Formula, System, Method, Remark, Result
the reaction NH* + O* → OH* + N* on Si-terminated CoSi2(111) precovered with 5.4 SiCl per nm², 1.12 nm² cell, rev-vdW-DF2, "this method missed its lab check on clean surfaces' barriers; a lower minimum lies just before the saddle; only an estimate, as no saddle converged; the top lies below the separated reactants or products", activation energy E_a (reference: reactants adsorbed separately) 0.34 eV
clean Mo(110) surface, "reaction C6H17N2Si* + H2O → SiMe2(NMe2)2 + OH* at a full inhibitor layer of bis(dimethylamino)dimethylsilane (bound by SiMe2(NMe2)2 → SiC6H17N2* + ½ H2; 2.0 per nm²), supercell area of 1.54 nm²", r²SCAN+rVV10, this method missed its lab check on layers' densities and losses, TS energy relative to separated reactants 0.25 eV
amorphous Si3N4 with 4.3 NH2 and 4.3 NH per nm², "reaction N-H* + AlCl3 → N-AlCl2* + HCl, 1.16 nm² cell", r²SCAN+rVV10, not checked against measurements; its edge-sharing tetrahedra may be unusually reactive; one patch of a glass that a learned potential made; the slab has a lower form, "overall reaction energy, separated reactants to separated products -0.98 eV"
amorphous InGaZnO4, "one H2 molecule, at one cell's lowest site, centred 2.06 Å from the nearest atom of the undisturbed glass, closest contact H to O 2.04 Å, at rest", r²SCAN+rVV10, "a learned potential made the glass; for the intact gas, which may also react with the glass", net Bader charge on the molecule 0.01 e; internuclear distance of the molecule's bond 0.761 angstrom; max. atomic displ. (host atoms) 0.24 angstrom; strain energy stored in the glass 0.10 eV
bare Cu(100) surface, "ordered monolayer of the amine C4H11N (R-NH2 → RNH2*, R = butyl), 5.26 molecules/nm², 2 per cell", rev-vdW-DF2, this kind of calculation missed its lab check, "coating thickness t (highest atom of the surface before coating to highest atom of the monolayer, H ignored) 6.7 angstrom"
the gas-phase dissociative electron attachment e⁻ + AlCl(OH)2 → Al(OH)2 + Cl⁻, -, B2GP-PLYP-D3(BJ)//ωB97X-D3(BJ), not checked against measurements, thermochemical reaction threshold ΔE(0 K) 1.54 eV
single gas-phase pair of neutral As and Tc atoms, "lowest state found, E(AB) − E(A) − E(B)", scalar-relativistic MP2, not checked against measurements, interatomic potential at 0.45 Å 3001.3 eV; interatomic potential at 0.5 Å 2174.0 eV; interatomic potential at 0.6 Å 1143.2 eV; interatomic potential at 0.7 Å 652.3 eV; interatomic potential at 0.8 Å 397.6 eV; interatomic potential at 0.9 Å 251.0 eV
amorphous In-Ga-Zn oxide (In:Ga:Zn = 4:1:1), "O atom (bonded to 3 In and 1 Zn; 3.50 Å from the defect) at an O vacancy holding one H (charge +1; as H on metal; the missing O was bonded to 4 In; nearest metals In at 2.0 Å, In at 2.1 Å, In at 2.2 Å, In at 2.8 Å and In at 3.7 Å)", LAK on r²SCAN geometries, such values missed their lab check; a learned potential made the glass, ¹⁷O quadrupolar coupling constant C_Q 1.32 MHz